Simulation summary

Co(C5H7O2)(H2O)4²⁺ (aq), octahedral, singlet, ligand bound by 2 carbonyl O; ligand, in any protonation state: acetylacetonate; ωB97M-V/SMD//B3LYP-D4 with 12 explicit outer waters; total IAO charge on the outer water molecules 0.67 e
normal Ge–Ge bond with one extra O near the interface of Ge(001) with nitrided GeO2, at a depth of 1.1 Å in the Ge from interface 2; DFT-HSE06 (remark: one site in one model; the defect moves or rebonds away from this site; not checked against measurements); ΔE_rxn for passivation (ref. molecular O2, EF at Ge midgap, neg. = exothermic) -2.07 eV; passivation reaction energy (negative if exothermic) from H2O, releasing H2, Fermi level at mid-gap of Ge 0.55 eV
HfO2 (Pca21), Si on Hf's site next to Si on Hf's site, charge -1, spin 1/2, about C1 symmetry, nucleus: O with 3 Hf at 2.07 to 2.12 Å, 2.85 Å from the atom with the most spin; PBEsol on HSE06 geometries (remark: this charge is never the stable one; the electron may be partly the host's own); ¹⁷O isotropic hyperfine coupling constant -43.5 MHz; ¹⁷O dipolar hyperfine coupling T (A∥ = a_iso + 2T) -6.70 MHz; ¹⁷O NQCC 1.50 MHz; atomic spin population (Voronoi partitioning) 0.071 electrons
F in the symmetric tilt Σ3(111)/[1-10] GB of fcc Al, most stable site, solute coverage of 1 atom per 0.83 nm²; DFT-r2SCAN; minimum F-Al distance from the solute 1.94 Å; q_Bader of the F solute -1.08 e; V_Vor(F solute) 15.0 Å³